DFT results

a-InGaO (In:Ga = 1:2), O atom (bonded to 3 Ga; 3.95 Å from the defect) at interstitial H (charge -1; as H on metal; nearest metals Ga at 1.6 Å, In at 2.5 Å, Ga at 2.7 Å, Ga at 2.8 Å and In at 3.5 Å); HSE06 on r2SCAN geometries (remark: such values missed their lab check; a learned potential made the glass; usually not the lowest form at this charge; includes a lasting rearrangement of the glass); ¹⁷O quadrupolar coupling constant C_Q: 4.33 MHz